{"formula": "Al2Ba3Ge2", "sg": "#71", "case": "r2SCAN-optimized geometry with lattice parameters a < b < c", "xc": "HSE06 + Boltzmann transport with a constant mean free path", "remark": "the same calculation in r2SCAN missed its lab check; a component's sign depends on the scattering that is assumed; so anisotropic that a polycrystal's value can lie far from the mean", "ordinary low-field Hall coefficient R_H for B ∥ a at 295 K (negative for electrons) [×10⁻¹⁰ m³/C]": 24.0, "ordinary Hall coefficient for B ∥ b and ω_cτ ≪ 1 at 295 K (R_H < 0 for electrons) [×10⁻¹⁰ m³/C]": -22.6, "normal Hall coefficient at 295 K in a weak magnetic field parallel to c (negative for n-type conduction) [×10⁻¹⁰ m³/C]": -2.76, "orientation-averaged normal Hall coefficient at 295 K (low field, negative for n-type conduction) [×10⁻¹⁰ m³/C]": -0.456}
{"formula": "gaseous HCS", "case": "name: thioformyl radical", "xc": "binary-encounter-Bethe (BEB) theory on Hartree-Fock orbitals with an ωB97M-V threshold", "remark": "not checked against measurements", "Maxwellian electron-impact ionization rate coefficient at T_e = 2 eV [m³/s]": 2.6e-16, "Maxwellian electron-impact ionization rate coefficient at T_e = 3 eV [m³/s]": 1.8e-15, "Maxwellian electron-impact ionization rate coefficient at T_e = 5 eV [m³/s]": 9.8e-15, "Maxwellian electron-impact ionization rate coefficient at T_e = 10 eV [m³/s]": 4.5e-14}